## La-substituted polar orthorhombic Hf0.5Zr0.5O2 with La on 6.25% of cation sites and 1.56% of the O sites vacant to compensate it, (001) film at -2% biaxial strain, one quasi-random Hf15Zr15La2O63 cell, single domain, axis 1 the long one and 3 along the polarization as counted from fluorite
r²SCAN+rVV10 results
remark: not checked against measurements
elastic constant C11: 402 GPa
elastic constant C22: 339 GPa
elastic constant C33: 381 GPa
elastic constant C23: 161 GPa
elastic constant C13: 151 GPa
elastic constant C12: 161 GPa